First-principles data

When an ordered monolayer of the phosphonic acid C8H19O3P (R-PO(OH)2 → RPO3H* + ½ H2, R = octyl) on pristine Pt(111) (3.75 molecules per square nanometre, with 1 in the computational cell) is calculated with rev-vdW-DF2 (remark: this kind of calculation missed its lab check), the monolayer thickness (from the uncoated surface's top atom to the molecules', not counting H) is 9.7 Å. When the aqueous cleavage of the W-O bond of WO2(OH)-OWO2OH (a cluster model of WO3) by F⁻ (2 further explicit waters, etchant at 1 mol/L, a path on which the metal first binds the new group) is calculated with ωB97M-V/C-PCM//B3LYP-D4 (remark: this method missed its lab check; the change with temperature is unreliable; the metal has fewer neighbors than in many solids, so may react far more easily than its film; the metal may hold too few waters; ωB97M-V's barriers on metals are below measured ones; forms with a further bridge, which can be much lower, were left out), the log10 of the Eyring rate per bond in s⁻¹ (80 °C, 1 mol/L of etchant) is 7.7. We ran r2SCAN with semicore states on an O atom (bonded to 1 Ga and 3 Zn at 1.85 to 2.34 Å) in amorphous indium gallium zinc oxide with an atomic ratio of In:Ga:Zn = 1:1:2 (defect-free, melt-quenched sample 7) (remark: such values missed their lab check; a learned potential made the glass) and found that its quadrupole coupling C_Q of ¹⁷O is 3.22 MHz. We ran DFT (r2SCAN) on substitutional Ta on Si sites at the (113) twin boundary of C54-TiSi2 (boundary solute density of one atom per 0.72 nm², a, b and c assigned from shortest to longest axis) (remark: not checked against measurements) and found that its segregation energy from a substitutional site in bulk TiSi2 (negative if bound) (most stable site) is -2.02 eV. When gaseous SbCl2(OtBu) (name: (tert-butoxo)dichloroantimony) is calculated with CCSD(T)//ωB97X-D3(BJ) (remark: not checked against measurements), the vertical ionization energy is 10.28 eV, the adiabatic electron affinity is 1.47 eV and the anion vertical detachment energy is 3.13 eV. We ran r2SCAN+rVV10//rev-vdW-DF2 on the reaction Cu(dmap)* → Cu(CH3N(CH3)CH2C(CH3)O)* + H* on Al/Cu-terminated η2-CuAl(001) (axes b < c < a) (dmap: 1-dimethylamino-2-propoxide) (remark: the same calculation in rev-vdW-DF2 missed its lab check; the barrier may be too low, as DFT didn't follow the whole path) and found that its activation barrier from the adsorbed reactant is 1.44 eV. When Ru(EtCp)(dmpd) adsorbed on Ru(10-15) precovered with 1.2 (EtCp) per nm² (1.69 nm² cell, dmpd: 2,4-dimethylpentadienyl) is calculated with rev-vdW-DF2, the net Bader charge on the adsorbate is -0.40 e, the work function change on adsorption is -0.48 eV and the highest harmonic wavenumber of the adsorbate is 3143 cm-1. We ran hybrid DFT (HSE06) on a H–N defect pair (H(i)–N(O)) in alpha-quartz SiO2 (total magnetic moment 1 μB for q = +1 and 0 μB for q = 0) (remark: such values missed their lab check) and found that its emission width at 0 K (electron capture at charge +1) is 0.73 eV. When a S–Ca defect pair (S(N)–Ca(Ga)) in wurtzite GaN (charge +1, spin 1/2, about Cs symmetry, nucleus: Ca with 4 N at 2.18 to 2.53 Å and 1 S at 2.53 Å, part of the defect, 2.22 Å from the atom with the most spin) is calculated with r2SCAN on HSE06 geometries, the quadrupole coupling eQVzz/h of ⁴³Ca is 3.23 MHz and the net spin on the atom (in its Voronoi cell) is 0.036 electrons. We ran ωB97M-V/SMD//B3LYP-D4 on the third stable intermediate for F⁻ attack breaking the Si-O bond in water, SiF3-OSiH3 cluster representing SiO2 (6 further explicit waters, etchant at 1 mol/L, associative path; at this point: adduct) and found that its Si-O Wiberg bond order (bond to the leaving group) is 0.54, its intrinsic atomic orbital charge on the central Si is 1.95 e and its intrinsic atomic orbital charge on the leaving O is -1.02 e. We ran DFT (r2SCAN) on an O atom (bonded to 3 Ga and 1 Zn; 2.62 Å from the defect) at interstitial H (charge -1; as H on metal; nearest metals Ga at 1.6 Å, Ga at 2.5 Å, Ga at 2.9 Å, Ga at 3.0 Å and Ga at 3.2 Å) in amorphous Ga-Zn oxide (Ga:Zn = 2:1) (remark: such values missed their lab check; a learned potential made the glass; usually not the lowest form at this charge) and found that its quadrupole coupling C_Q of ¹⁷O is 2.02 MHz and its field-gradient asymmetry η is 0.52. When a Cl atom (bonded to Si, and to Cu of the surface) of intact adsorbed SiMe3Cl on pristine Cu(100) (0.99 nm⁻² coverage) is calculated with r2SCAN ΔSCF on r2SCAN+rVV10 geometries (remark: not checked against measurements), the core-level Cl 2p3/2 binding-energy shift (relative to Cl bonded to Si in gaseous SiMe3Cl, after adding the adsorbate-free surface's work function) is -0.80 eV, the initial-state part of the Cl 2p3/2 shift (relative to Cl bonded to Si in gaseous SiMe3Cl, after adding the adsorbate-free surface's work function) is 1.49 eV and the final-state (screening) part of the Cl 2p3/2 shift (relative to Cl bonded to Si in gaseous SiMe3Cl, after adding the adsorbate-free surface's work function) is -2.29 eV. We ran r2SCAN+rVV10//rev-vdW-DF2 on dissociation of adsorbed SiH3N(CH3)2 into SiH2N(CH3)2* and H* on Si-terminated Mo3Si(110) bearing 3.7 N(CH3)2 per nm² (slab area 1.35 × 10⁻¹⁴ cm² per cell) (remark: the same calculation in rev-vdW-DF2 missed its lab check on clean surfaces' barriers; the layer rearranges into a higher form than its reference, and a lower one may exist; the search may have missed a lower arrangement of the layer; any barrier to entering the layer is left out) and found that its energy of the transition state relative to the gas-phase reactant is -1.31 eV. We ran PBE0-D3(BJ)/SMD//B3LYP-D4 with no outer waters and a literature proton hydration energy on the aqueous half-reaction [Cu(C5H8NO2)(H2O)4]⁺ + e⁻ → [Cu(C5H8NO2)(H2O)] + 3 H2O (ligand, in any protonation state: L-prolinate) (remark: the same calculation in ωB97M-V/SMD missed its lab check; the method's mean absolute error on like measurements is 0.38 V) and found that its standard reduction potential vs SHE is 0.08 V. We ran r2SCAN-D4/SMD//B3LYP-D4 on aqueous-phase Si–N bond breaking by HF in silicon nitride modeled by the SiF3-NHSi(NH2)3 cluster (3 additional explicit water molecules, 1 M etchant, associative mechanism) (remark: this method missed its lab check; another path, with a much lower barrier, may be taken instead; ωB97M-V's Si-N barriers are far below those from measured etch rates) and found that its Gibbs energy barrier at 25 °C (largest rise from the reactants or any minimum reached first) is 34.8 kJ/mol and its log10 of the Eyring rate per bond in s⁻¹ (25 °C, 1 mol/L of etchant) is 6.7. We ran r2SCAN+rVV10 on TaF5 adsorbate on a bare m-HfO2(-111) slab (0.76 intact molecules per nm²) (remark: not checked against measurements; counts from the monomer, though the vapour can be largely dimers; at best metastable, as a reacted form is lower in r2SCAN+rVV10) and found that its adsorption energy (negative if bound) is -3.58 eV.